DFT results

formula; space group; theory; result
InTeSe; P2_1/c, monoclinic; r2SCAN+rVV10; "mean Bader effective charge QB of In 0.93 e; mean Bader effective charge QB of Te -0.45 e; mean Bader effective charge QB of Se -0.48 e"
Y3NiIn2Ga3; P-62m; r2SCAN; "mean Bader effective charge QB of Y 1.57 e; mean Bader effective charge QB of Ni -0.88 e; mean Bader effective charge QB of In -1.22 e; mean Bader effective charge QB of Ga -0.46 e"
V5Cr5Ge6; Cm; r2SCAN; "mean Bader effective charge QB of V 0.76 e; mean Bader effective charge QB of Cr 0.57 e; mean Bader effective charge QB of Ge -1.11 e"
YbNiIn2; Cmcm, orthorhombic; r2SCAN; "mean Bader effective charge QB of Yb 1.34 e; mean Bader effective charge QB of Ni -0.82 e; mean Bader effective charge QB of In -0.26 e"
TiTe5; Cm, monoclinic; r2SCAN+rVV10; "mean Bader effective charge QB of Ti 1.46 e; mean Bader effective charge QB of Te -0.29 e"
NiPdCuZn; F-43m; r2SCAN; "mean Bader effective charge QB of Ni -0.03 e; mean Bader effective charge QB of Pd -0.48 e; mean Bader effective charge QB of Cu 0.11 e; mean Bader effective charge QB of Zn 0.40 e"
Ba2Al2S5; C2/c, monoclinic; r2SCAN+rVV10; "mean Bader effective charge QB of Ba 1.53 e; mean Bader effective charge QB of Al 2.35 e; mean Bader effective charge QB of S -1.55 e"
K2LaYS4; P2/m, monoclinic; r2SCAN+rVV10; "mean Bader effective charge QB of K 0.81 e; mean Bader effective charge QB of La 1.91 e; mean Bader effective charge QB of Y 2.04 e; mean Bader effective charge QB of S -1.39 e"
HfTaCo4; F-43m, cubic; r2SCAN; "mean Bader effective charge QB of Hf 1.48 e; mean Bader effective charge QB of Ta 0.86 e; mean Bader effective charge QB of Co -0.58 e"
La7In; Fm-3m, cubic; r2SCAN; "mean Bader effective charge QB of La 0.22 e; mean Bader effective charge QB of In -1.54 e"
C13H13NO3; P-1, triclinic; r2SCAN+rVV10; "mean Bader effective charge QB of C 0.31 e; mean Bader effective charge QB of H 0.06 e; mean Bader effective charge QB of O -1.19 e; mean Bader effective charge QB of N -1.34 e"
TlNi(SO4)2; C2/m; r2SCAN+U; "mean Bader effective charge QB of Tl 0.92 e; mean Bader effective charge QB of Ni 1.57 e; mean Bader effective charge QB of S 4.09 e; mean Bader effective charge QB of O -1.33 e"